## ordered Ga<sub>0.25</sub>Al<sub>0.75</sub>Sb [P-4m2]
PET-OMAD-S (machine-learned potential) results
bulk modulus: 47 GPa

## Al4BP5 [R3m]
PET-OMAD-S (machine-learned potential) results
bulk modulus: 90 GPa

## VMo<sub>3</sub> [Fm-3m]
DFT-PBEsol results
bulk modulus: 263 GPa

## RbPtH<sub>2</sub> [Cmcm]
DFT-PBEsol results
bulk modulus: 21 GPa